When the fourth intermediate in the aqueous cleavage of the Si-N bond of Si(NH2)2F-NHSiH3 (a cluster model of silicon nitride) by NH2OH (by its O) (3 further explicit waters, etchant at 1 mol/L, associative path; at this point: adduct) is calculated with ωB97M-V/SMD//B3LYP-D4, the Si-N Wiberg bond order (bond to the leaving group) is 0.79, the charge of the central Si in Knizia's intrinsic atomic orbital scheme is 1.83 e, the IAO charge on the leaving N is -1.19 e and the Wiberg bond order of the new Si–O bond is 0.79.
We ran r2SCAN ΔSCF on r2SCAN+rVV10 geometries on a Mo atom (in Cl3HMoO; bonded to O and 3 Cl, and to O of the surface) of the adsorbed product of the step O-MoCl4* + H2O → O-MoCl3(OH)* + HCl (earlier: MoCl5 binds at O-H and loses Cl as HCl) on hydroxylated (0001) surface of α-Al2O3 with a bridging OH density of 15.3 nm⁻² (surface coverage 0.73 nm⁻²) (remark: not checked against measurements; the product may have lower forms; about the mean of a spin-split line; functionals disagree widely; less sure for a transition metal in a compound) and found that its initial-state part of the Mo 3d5/2 shift (relative to Mo bonded to 6 C in gaseous hexacarbonylmolybdenum) is 1.79 eV.
When a 3-layer stack of MoSi2N4 in AbBcBbA BaAcAaB AbBcBbA stacking (sites lettered from the bottom, anions in capitals) is calculated with rev-vdW-DF2 (remark: not checked against measurements), the absolute VBM position (referenced to the vacuum above) is -5.501 eV and the CBM vs. vacuum (top surface) is -3.831 eV.
When the reaction Cu(hfac)2* → Cu(CF3C(O)CC(CF3)O)(hfac)* + H* on Al-terminated θ-CuAl2(001) precovered with 2.7 CH3 per nm² (1.83 nm² cell, hfac: hexafluoroacetylacetonate) is calculated with r2SCAN+rVV10//rev-vdW-DF2 (remark: the same calculation in rev-vdW-DF2 missed its lab check on clean surfaces' barriers; the surface itself rearranges; it may split as it lands; the barrier may be too high, as the path starts above the reactants' lowest state), the activation energy (Ea) relative to the adsorbed reactant state is 3.11 eV.